Calculated properties

At the transition-state theory on ωB97M-V//r2SCAN+rVV10 level, the reaction Hhfac → hfac* + H* (by O-H scission, opening one of the surface's Si-O bonds; Hhfac = hexafluoroacetylacetone (enol)) on methylated a-SiO2 slab modeling SiOCH, bearing 2.8 Si-CH3 groups and 1.4 OH groups per nm² (1.45 nm² cell, gas at 10 Pa) (remark: r2SCAN+rVV10 missed its lab check on sticking probabilities; one patch of a glass that a learned potential made; the slab may have a lower form; with estimated vibrations) shows a log10 of the rate constant of the reaction from the adsorbed state in s⁻¹ (250 °C) of -4.3.